Q: What does LAK on r²SCAN geometries give for a Ga atom (bonded to 4 O; 3.95 Å from the defect) at an O vacancy holding one H (charge +1; as H on metal; the missing O was bonded to 2 In, 1 Ga and 1 Zn; nearest metals Ga at 2.0 Å, In at 2.3 Å, Zn at 2.3 Å, In at 2.4 Å and Zn at 3.3 Å) in amorphous InGaZnO4 (a-InGaZnO4) (remark: such values missed their lab check; a learned potential made the glass)?
A: The ⁷¹Ga quadrupole coupling constant (C_Q) is -18.1 MHz.